CsCl-type PdAl
functional: WC
density of states N(E) averaged over approximately EF ± 0.4 eV: 0.322 states/eV per atom

Na2AgPoF (space group P4/mmm)
functional: r2SCAN
density of states N(E) averaged over approximately EF ± 0.4 eV: 0.069 states/eV per atom

LaTaNbRu3 (space group I4/mmm, no. 139)
functional: LDA
density of states N(E) averaged over approximately EF ± 0.4 eV: 0.658 states/eV per atom

TaTiMo10 (space group P-1, no. 2)
functional: r2SCAN+SOC
density of states N(E) averaged over approximately EF ± 0.4 eV: 0.510 states/eV per atom

θ-manganese mononitride, +3% uniaxial strain along [110], other dimensions held
functional: PBEsol
density of states N(E) averaged over approximately EF ± 0.4 eV: 0.493 states/eV per atom
highest Γ-point phonon frequency of the simulation cell: 517.8 1/cm
maximum spin magnetic moment on a single atom: 2.849 μB
strain energy per atom: 9.047 meV/atom
uniaxial stress σ (positive in tension): 10.67 GPa
observed: unstrained MnN (θ, tetragonally distorted rocksalt, I4/mmm): ordered moment = 3.3 μB (for Mn, 298 K, neutron powder diffraction)

Zn6S5Se (space group C2/m, no. 12)
functional: PBEsol
density of states N(E) averaged over approximately EF ± 0.4 eV: 0.280 states/eV per atom

NbVRh4Sn2 (space group Cmmm, no. 65)
functional: HSE06
remark: not the ground state
density of states N(E) averaged over approximately EF ± 0.4 eV: 0.282 states/eV per atom
spin polarization around the Fermi energy: 3.87 %
VRH shear modulus G: 95.83 GPa
Young's modulus (Voigt–Reuss–Hill average): 249.6 GPa
highest Γ-point phonon frequency of the simulation cell: 265.7 1/cm
maximum spin magnetic moment on a single atom: 2.096 μB

Sc4Au6CuPd (space group I4mm, no. 107)
functional: SCAN
density of states N(E) averaged over approximately EF ± 0.4 eV: 0.366 states/eV per atom

PtPdTe3Se (space group Cm, no. 8)
functional: HSE06+D3(BJ)
density of states N(E) averaged over approximately EF ± 0.4 eV: 0.350 states/eV per atom

TiVMoTe6 (space group Cm, no. 8)
functional: BEEF-vdW
density of states N(E) averaged over approximately EF ± 0.4 eV: 0.607 states/eV per atom

Nb3Te (space group Pm-3n)
functional: vdW-DF3-opt1
density of states N(E) averaged over approximately EF ± 0.4 eV: 0.541 states/eV per atom

Ca3LaCd4Si4 (space group C2/m, no. 12)
functional: PBEsol
density of states N(E) averaged over approximately EF ± 0.4 eV: 0.361 states/eV per atom
VRH shear modulus G: 33.79 GPa
Young's modulus (Voigt–Reuss–Hill average): 83.69 GPa
highest Γ-point phonon frequency of the simulation cell: 301.0 1/cm
VRH Poisson's ratio: 0.238
longitudinal wave speed cL in a polycrystal: 4.429 km s⁻¹

Al3PNSb (space group P3m1, no. 156)
functional: LDA
density of states N(E) averaged over approximately EF ± 0.4 eV: 0.202 states/eV per atom

TiVB4 (space group P6/mmm), 1 + 1 superlattice
functional: HSE06
density of states N(E) averaged over approximately EF ± 0.4 eV: 0.256 states/eV per atom

Mg2ZrIn5 (space group C222, no. 21)
functional: vdW-DF2
density of states N(E) averaged over approximately EF ± 0.4 eV: 0.579 states/eV per atom

lithium ozonide (LiO3) (space group Imm2, no. 44)
functional: SCAN+rVV10
density of states N(E) averaged over approximately EF ± 0.4 eV: 0.189 states/eV per atom

ZrV2Mo3 (space group P2/m, no. 10)
functional: PBEsol
density of states N(E) averaged over approximately EF ± 0.4 eV: 1.023 states/eV per atom
highest Γ-point phonon frequency of the simulation cell: 279.6 1/cm

Pd3Ag2AuO6 (space group P2/m, no. 10)
functional: HISS
density of states N(E) averaged over approximately EF ± 0.4 eV: 0.228 states/eV per atom

SrPtGe3 (space group Fmm2, no. 42)
functional: r2SCAN+SOC
density of states N(E) averaged over approximately EF ± 0.4 eV: 0.304 states/eV per atom

Ag3SbO4 (space group P-43n, no. 218), +1% uniaxial strain along [110]
functional: LAK
density of states N(E) averaged over approximately EF ± 0.4 eV: 0.368 states/eV per atom

TiMo3S4Te4 (space group P3m1, no. 156)
functional: N12-SX
density of states N(E) averaged over approximately EF ± 0.4 eV: 0.199 states/eV per atom

Zr6Al3CN2 (space group C2/m, no. 12)
functional: r2SCAN
density of states N(E) averaged over approximately EF ± 0.4 eV: 0.340 states/eV per atom

FeNi5 (space group P2/m)
functional: r2SCAN
density of states N(E) averaged over approximately EF ± 0.4 eV: 0.758 states/eV per atom
spin polarization around the Fermi energy: -64.58 %
maximum spin magnetic moment on a single atom: 3.164 μB

Ta5NbN6 (space group P-6, no. 174)
functional: r2SCAN+SOC
remark: doubtful
density of states N(E) averaged over approximately EF ± 0.4 eV: 0.095 states/eV per atom

Ni3PdIn8 (space group Pm-3m, no. 221)
functional: LDA (VWN)
remark: doubtful
density of states N(E) averaged over approximately EF ± 0.4 eV: 0.404 states/eV per atom

Y6Zn3AlGa2 (space group Immm, no. 71), +1.2% uniaxial strain along [001]
functional: vdW-DF-cx
density of states N(E) averaged over approximately EF ± 0.4 eV: 0.646 states/eV per atom

Au4Pb4Bi3Sb (space group P-43m, no. 215)
functional: AM05
remark: doubtful
density of states N(E) averaged over approximately EF ± 0.4 eV: 0.357 states/eV per atom

PtCu (space group P6_3/mmc, no. 194)
functional: HSE06
density of states N(E) averaged over approximately EF ± 0.4 eV: 0.297 states/eV per atom

TaNb2C3 (space group P-6m2, no. 187)
functional: PBEsol
density of states N(E) averaged over approximately EF ± 0.4 eV: 0.741 states/eV per atom
VRH shear modulus G: 117.6 GPa
Young's modulus (Voigt–Reuss–Hill average): 311.4 GPa
c11: 493.0 GPa
c12: 182.9 GPa
c13: 147.5 GPa

SiGe (space group I2_13, no. 199)
functional: HSE06
density of states N(E) averaged over approximately EF ± 0.4 eV: 0.070 states/eV per atom

IrGeSe4 (space group P-1, no. 2)
functional: LAK
density of states N(E) averaged over approximately EF ± 0.4 eV: 0.588 states/eV per atom

AgIn2 (space group Fm-3m, no. 225)
functional: r2SCAN+rVV10
density of states N(E) averaged over approximately EF ± 0.4 eV: 0.362 states/eV per atom